Calculated properties

HCOOH* on CO-precovered Ir(111), 7.8 CO nm⁻², surface cell area 1.03 nm²; rev-vdW-DF2; nearest surface Ir distance from adsorbate O 2.21 Å; maximum O-C bond length within the adsorbate 1.30 Å; length of the C–H bond in the adsorbed state 1.10 Å; length of the O–H bond in the adsorbed state 1.02 Å